Computed values

Compound  Space group  Case  Theory  Work function [eV]
VCr3Al2C2 (vanadium chromium aluminum carbide)  #156  (0001) slab, top layer Al, then Cr, C, Cr, Al and Cr  r2SCAN meta-GGA  4.33
CaCo2GeSi(1 0 1) slab  #107  top layer a half-occupied layer of Ca, then Co and Ge  r2SCAN meta-GGA  2.88